Within r2SCAN ΔSCF on r2SCAN+rVV10 geometries, a surface Ir atom (bonded to H and 9 Ir, and to B of the adsorbate; 0.1 Å above the adsorbate-free surface's top heavy atom; one of 2 alike) beside reacted BH3 (split into BH (on Ir) and 2 × H (on Ir)) on clean Ir(111) (coverage 0.98 per nm²) (remark: its lab check passed, but had no case like this; other products may be lower) is found to have a core-level Ir 4f7/2 binding energy (from the Fermi level, calibrated to one measured line) of 60.75 eV, a core-level Ir 4f7/2 binding-energy shift (relative to the substrate's own line) of -0.06 eV, an initial-state part of the Ir 4f7/2 shift (relative to the substrate's own line) of -0.32 eV and a final-state (screening) part of the Ir 4f7/2 shift (relative to the substrate's own line) of 0.26 eV.